{"compound": "CsLaS2", "space_group": "R3m", "method": "r2SCAN meta-GGA", "highest Γ-point phonon frequency of the simulation cell [cm^-1]": 243.3}
{"compound": "Al4TeSe2S", "space_group": "Pm", "method": "r2SCAN+D3(BJ)", "highest Γ-point phonon frequency of the simulation cell [cm^-1]": 465.6}
{"compound": "Au2MnGeSe4", "space_group": "I-42m", "method": "PET-OMat-S (machine-learned potential)", "highest Γ-point phonon frequency of the simulation cell [cm^-1]": 215.1}
{"compound": "CsSbN", "space_group": "C2/m", "method": "PET-OMAD-S (machine-learned potential)", "highest Γ-point phonon frequency of the simulation cell [cm^-1]": 2092}
{"compound": "Ba2CaB2Se6", "space_group": "C2/m", "method": "HSE06 hybrid DFT", "highest Γ-point phonon frequency of the simulation cell [cm^-1]": 754.7}
{"compound": "Ba2Sr2Bi2O", "space_group": "I4/mmm", "method": "HSE06 hybrid DFT", "highest Γ-point phonon frequency of the simulation cell [cm^-1]": 217.9}
{"compound": "TaNbAsP3", "space_group": "P1", "method": "DFT (PBEsol)", "highest Γ-point phonon frequency of the simulation cell [cm^-1]": 392.3, "mixing energy relative to TaNbAs4 and TaNbP4 in the Cm structure [meV per atom]": 8.202}
{"compound": "Bi2Se3 (bismuth selenide)", "space_group": "C2/m", "method": "DFT-LDA", "highest Γ-point phonon frequency of the simulation cell [cm^-1]": 180.2}
{"compound": "ordered Ge0.5Si2.5C", "space_group": "I-4", "method": "SevenNet-0 (machine-learned potential)", "highest Γ-point phonon frequency of the simulation cell [cm^-1]": 637.8, "mixing energy relative to Ge3Si5 and C3Si5 in the I-42m structure [meV per atom]": 129.1}
{"compound": "LaYO2Se", "space_group": "I4mm", "method": "r2SCAN meta-GGA", "highest Γ-point phonon frequency of the simulation cell [cm^-1]": 595.0}
{"compound": "TaTiCo", "space_group": "Ima2", "method": "EAM (force field)", "highest Γ-point phonon frequency of the simulation cell [cm^-1]": 328.6, "mixing energy relative to Ta2Co and Ti2Co in the I4/mcm structure [meV per atom]": 78.41}
{"compound": "SbGaO3", "space_group": "Pcca", "method": "HSE06 hybrid DFT", "highest Γ-point phonon frequency of the simulation cell [cm^-1]": 814.5}
{"compound": "BaHOBr", "space_group": "P3m1", "method": "r2SCAN meta-GGA", "highest Γ-point phonon frequency of the simulation cell [cm^-1]": 3735}
{"compound": "H3OCl", "space_group": "R3m", "method": "PBEsol+D3(BJ)", "highest Γ-point phonon frequency of the simulation cell [cm^-1]": 2880}
{"compound": "ordered Si0.5Sn0.25Ge0.25", "space_group": "Cc", "method": "HSE06 hybrid DFT", "highest Γ-point phonon frequency of the simulation cell [cm^-1]": 492.1, "mixing energy relative to SiGe and SiSn in the C2/c structure [meV per atom]": 9.834}
{"compound": "ZrSSe", "space_group": "P3m1", "method": "r2SCAN+D3(BJ)", "highest Γ-point phonon frequency of the simulation cell [cm^-1]": 313.3}